KAlO2 (space group I-42d) was studied in r2SCAN, where its energy to give off solid K2O equals 2.34 eV per formula unit.
KGdO2 (space group R-3m, rhombohedral) was studied in r2SCAN, where its energy to give off solid K2O equals 1.23 eV per formula unit.